Simulation summary

HLE17 gives the (010) face of Sc$_{4}$AuSe$_{3}$ in P2/c (7.7 Å thick film) a vacuum work function of 3.79 eV.

LDA gives the (110) surface of Zr5C2N3 in I4/mmm (9.2 Å film) a vacuum work function of 3.17 eV.